Computed values

compound  symmetry  system  theory  remark  result
Cl2 Ge2 O3  P321  -  r²SCAN  -  energy of formation -1.5 eV/atom
F on the Si face of 3C-SiC(111)  -  -  Ours   (LDA)  counted from the hydrogen-terminated face  added surface stress 0.142 N/m
Ba2 O6 V1 Y1  Fm-3m  -  r²SCAN  -  volume 14 Å³/atom
Cs1 O4 Rb3 Zn2  Cm  -  GGA-PBE  -  net moment 0.0 μB/atom
CuAlS2  Pmc21  -  r²SCAN  -  net moment 0.0 μB/atom
Ba1 Pd2 Y1  Pmmn  -  r²SCAN  -  density 6.75 g/cm³; energy above competing phases 43 meV/atom; cohesive energy 4.30 eV/atom; states at Fermi level 0.68 per eV per atom
half-Heusler MgPtSb  F-43m  -  r2SCAN+rVV10  -  volume 21 Å³/atom
Ca1 Cs1 Pt5 Sb2(0 0 1) surface  P4/mmm  same facet, different termination  r2SCAN+rVV10  -  surface energy 0.7 J/m2
B2 ScRh(1 1 0) surface  -  -  GGA-PBE  -  work function 4.0 eV
Be1 K2 P2 Zn1  Pmmn  -  HSE06  -  calculated band gap 1.6 eV
Cr³⁺:Rb<sub>2</sub>NaGaF<sub>6</sub> (p = 4.7 GPa)  -  -  Ours   and PySCF (periodic CASCI)  -  ²E level 1.948 eV; ⁴T2 absorption 1.921 eV; emission energy 1.543 eV
Ga2 O4 Zn1  R3m  -  r²SCAN  -  energy of formation -2.0 eV/atom